MgCaAsO4F in C2/c, Na_{Ca} center, site fraction 1/4 / HSE06 / energy of substitution: 5.86 eV
ZrCo2Si2 in I4/mmm, Bi_{Zr} center, site fraction 1/5 / rev-vdW-DF2 / energy of substitution: 4.94 eV